La₆SnSe₅ (lanthanum tin selenide) (C2/m) by r²SCAN+rVV10 -> La 5d electron count per atom (filled states) 2.1, La 4f electron count per atom (filled states) 0.2, centroid of the occupied La 4f PDOS (EF = 0) -2.16 eV, Sn 5s electron count per atom (filled states) 1.3, centroid of the occupied Sn 5s PDOS (EF = 0) -7.14 eV, Sn 5p electron count per atom (filled states) 3.0
BaSrInSbO6 (F-43m) by r²SCAN -> E above hull 24 meV per atom, atomisation energy per atom 4.97 eV/atom, volumetric mass density 6.67 g/cm^3, spin-orbit-corrected formation energy per atom -2.387 eV/atom
Na2BaSr2Sn2 (R-3m) by r²SCAN -> zz component of the Sn electric-field-gradient tensor in its principal axis system 2.54 ×10²¹ V/m², electric field gradient asymmetry η at the tin nucleus 0.00
Sr-Ga-Al compound SrGa₄Al₃ (P4/mmm) by r²SCAN -> interband imaginary permittivity ε″ at 0.5 eV 80, interband imaginary permittivity ε″ at 0.75 eV 60, interband imaginary permittivity ε″ at 1 eV 36, interband imaginary permittivity ε″ at 1.25 eV 29, interband imaginary permittivity ε″ at 1.5 eV 23, interband imaginary permittivity ε″ at 2 eV 24
Ca₆N₂Te₃ (I4/mmm) by r²SCAN+SOC -> r2SCAN gap with SOC 1.37 eV
Ac-Au-Al-Sn compound Ac₂Au₃Al₄Sn (P4̄m2) by r²SCAN -> ε′(633 nm) 0.32, ε″(633 nm) 18
PbGaIO₆ (P312) by r²SCAN -> electron density-of-states effective mass 0.53 m_e, conduction band effective density of states Nc at 300 K 9.6e+18 per cm³, splitting between the lowest and second-lowest conduction bands 2.83 eV, effective mass of holes 0.70 m_e, effective hole mass for density of states calculations 1.1 m_e, effective density of states in the valence band at 300 K 3e+19 per cm³
Nb-Ni-Zn compound Nb₂NiZn (P4/mmm) by r²SCAN -> wavelength at the reflectance minimum 540 nm, reflectivity at the dip 51 %
double perovskite Sr₂YBiO₆ by GW (G0W0 from r²SCAN) -> calculated lowest direct bandgap 4.60 eV, Z(VBM) 0.75, quasiparticle weight at the conduction band minimum 0.80, calculated electronic band gap Eg with SOC included 4.47 eV, calculated direct band gap with SOC 4.64 eV
NaMn(CO₃)(PO₄) (P2₁) by r²SCAN+U -> dNN(C–O) 1.21 Å, dNN(P–O) 1.52 Å, dNN(Mn–O) 1.86 Å, dNN(Na–O) 2.26 Å
Sc-Rh-Cu-Au compound ScRhCuAu (Pmmm) by r²SCAN -> Sc 3d electron count per atom (filled states) 1.9, centroid of the occupied Sc 3d PDOS (EF = 0) -3.27 eV, Rh 4d electron count per atom (filled states) 8.5, centroid of the occupied Rh 4d PDOS (EF = 0) -2.64 eV, Cu 3d electron count per atom (filled states) 9.7, centroid of the occupied Cu 3d PDOS (EF = 0) -3.20 eV
Ta₄FeC₂ (tantalum iron carbide) (Cmcm) by r²SCAN -> atomic volume 13.3 Å³ per atom
RaZr(AsO₄)₂ (C2/m) by r²SCAN -> zz component of the As electric-field-gradient tensor in its principal axis system -6.73 ×10²¹ V/m², electric field gradient asymmetry η at the arsenic nucleus 0.01, unsigned quadrupole coupling constant (QCC) of As 50.6 MHz, highest zero-field quadrupole resonance frequency of the As nuclei 25.3 MHz
Ca-Ag-Zn-Ga compound Ca₂Ag₄Zn₃Ga (P4̄m2) by r²SCAN -> interband imaginary permittivity ε″ at 0.5 eV 97, interband imaginary permittivity ε″ at 0.75 eV 55, interband imaginary permittivity ε″ at 1 eV 37, interband imaginary permittivity ε″ at 1.25 eV 29, interband imaginary permittivity ε″ at 1.5 eV 18, interband imaginary permittivity ε″ at 2 eV 7.9
RbOsSbO₆ (Imma) by r²SCAN -> dNN(Os–O) 1.89 Å, dNN(Sb–O) 1.96 Å, dNN(Rb–O) 3.10 Å
Nb₈PdGe₂Sb₄ (I4̄2m) by r²SCAN -> enthalpy of formation -0.42 eV/atom